At the optB88-vdW level, Ta₄W₅ in P3̄m1 shows a N(E) within ~0.2 eV of E_F of 0.634 states/eV per atom.

At the r²SCAN level, zirconium carbosulfide in R3m (remark: doubtful: the average over energy may be far from the value at the Fermi level itself, and can even change the other way) shows a N(E) within ~0.2 eV of E_F of 0.116 states/eV per atom.

According to r²SCAN, HfNi5 in Cmmm (-1.5% biaxial strain in the (100) plane) (remark: doubtful: the average over energy may be far from the value at the Fermi level itself, and can even change the other way) has a N(E) within ~0.2 eV of E_F of 0.989 states/eV per atom.

According to LDA, RhAl₃ in Pm3̄n has a N(E) within ~0.2 eV of E_F of 0.169 states/eV per atom, a G_VRH of 94.56 GPa, a Young's modulus E in the Hill approximation of 234.7 GPa, a C11 of 300.5 GPa, a C12 of 76.44 GPa and a C44 of 84.43 GPa.

At the r²SCAN level, LaCu₂Sn₃ in P6/mmm (same cell size and shape as LaCu₂Ga₃) shows a N(E) within ~0.2 eV of E_F of 0.253 states/eV per atom.

According to WC, TiV₃ in P4/mmm has a N(E) within ~0.2 eV of E_F of 1.970 states/eV per atom and a mean Fermi velocity ⟨v_F⟩ of 3.134 10⁵ m/s.

At the HSE06 level, PdSbAs in Pmn2₁ shows a N(E) within ~0.2 eV of E_F of 0.290 states/eV per atom.

At the r²SCAN level, PdAl₂ in P6̄2m shows a N(E) within ~0.2 eV of E_F of 0.313 states/eV per atom.

According to PBEsol, Mg₃Zr₂ in R3̄m has a N(E) within ~0.2 eV of E_F of 0.809 states/eV per atom.

At the r²SCAN level, Cr3Si-type Nb₃Rh (+1% [110] uniaxial strain, lateral dimensions fixed) shows a N(E) within ~0.2 eV of E_F of 0.655 states/eV per atom, a strain-induced change in total energy of 1.690 meV atom⁻¹ and a uniaxial stress σ (positive in tension) of 3.195 GPa.

At the optB88-vdW level, Hf₄AgN₂S in P6̄m2 shows a N(E) within ~0.2 eV of E_F of 0.475 states/eV per atom.

At the r²SCAN level, Y₃AsS₂ in P3̄m1 shows a N(E) within ~0.2 eV of E_F of 0.364 states/eV per atom, a Drude ħω_p (rms average over x, y and z) of 4.911 eV, an in-plane Drude plasma frequency of 5.030 eV, a free-carrier plasma energy in the c direction of 4.662 eV, a ρ × λ (directional average) of 16.21 10⁻¹⁶ Ω m² and a basal-plane ρλ of 15.19 10⁻¹⁶ Ω m².